DFT results

When AlVHf3Si3 (Pm, monoclinic) (ε_[010] = +3.6%, uniaxial) is calculated with GGA-PBEsol, the density of states within about 0.2 eV of the Fermi level is 0.352 states/eV per atom, the energy relative to the unstrained cell is 11.16 meV/atom and the uniaxial stress, positive in tension is 6.104 GPa.
We ran GGA-PBE on MoK2Cl3Br3 (R3m, rhombohedral) (ε_[0001] = -0.75%, uniaxial) and found that its density of states within about 0.2 eV of the Fermi level is 0.618 states/eV per atom, its spin polarisation near the Fermi level is 100 %, its largest spin moment on one atom is 1.630 μB, its energy relative to the unstrained cell is 0.176 meV/atom and its uniaxial stress, positive in tension is -0.136 GPa.
When Cu5Ir (R-3m, rhombohedral) (6 GPa) is calculated with GGA-PBE, the density of states within about 0.2 eV of the Fermi level is 0.573 states/eV per atom.
When ordered Zr0.5Ti0.5Si (Pmn21, orthorhombic) is calculated with GGA-PBE, the density of states within about 0.2 eV of the Fermi level is 0.305 states/eV per atom.
When SnCa2PCl3 (P4/mmm, tetragonal) (in the Ca2SnPBr3 lattice) is calculated with GGA-PBEsol (remark: doubtful: the k-mesh, or the interpolation on it, may be too coarse), the density of states within about 0.2 eV of the Fermi level is 0.118 states/eV per atom.
When molybdenum diphosphide (C2/m, monoclinic) is calculated with WC, the density of states within about 0.2 eV of the Fermi level is 0.225 states/eV per atom.
We ran LAK on HfN (P63/mmc) and found that its density of states within about 0.2 eV of the Fermi level is 0.246 states/eV per atom.
When famatinite (Cu3SbS4) ((001) in-plane biaxial strain of +2%) is calculated with GGA-PBEsol, the density of states within about 0.2 eV of the Fermi level is 0.277 states/eV per atom, the energy relative to the unstrained cell is 3.561 meV/atom and the mean in-plane stress, positive in tension is 1.512 GPa.
When SrAlSn (P-6m2) (on the lattice of SrAlGe) is calculated with r²SCAN, the density of states within about 0.2 eV of the Fermi level is 0.361 states/eV per atom and the mean Fermi velocity is 6.438 10⁵ m/s.
When Ta2HfC3 (P-3m1, trigonal) is calculated with LDA, the density of states within about 0.2 eV of the Fermi level is 0.277 states/eV per atom.
In experiments on Mn0.50Zn0.50 (alloy, β1, CsCl type, Pm-3m), the ordered moment is 3.4 μB (for Mn, canted, total Mn moment, neutron diffraction). When MnZn (Pm-3m) is calculated with GGA-PBE (remark: not the ground state), the density of states within about 0.2 eV of the Fermi level is 0.512 states/eV per atom, the mean Fermi velocity is 3.104 10⁵ m/s and the largest spin moment on one atom is 2.795 μB.
When WHf2 (Cmmm, orthorhombic) is calculated with GGA-PBE, the density of states within about 0.2 eV of the Fermi level is 1.305 states/eV per atom.
We ran r²SCAN on Al4CuNi3 (R-3m, rhombohedral) and found that its density of states within about 0.2 eV of the Fermi level is 0.326 states/eV per atom.
When Ni2CoFe3 (Pmmm, orthorhombic) (2.5 GPa) is calculated with GGA-PBE, the density of states within about 0.2 eV of the Fermi level is 0.879 states/eV per atom, the spin polarisation near the Fermi level is -55.11 % and the largest spin moment on one atom is 2.633 μB.
We ran GGA-PBE on Cd2Zn3O5 (Immm) (at 4 GPa) (remark: doubtful) and found that its density of states within about 0.2 eV of the Fermi level is 0.054 states/eV per atom.
We ran GGA-PBE on GeSi7 (R3) and found that its density of states within about 0.2 eV of the Fermi level is 0.110 states/eV per atom.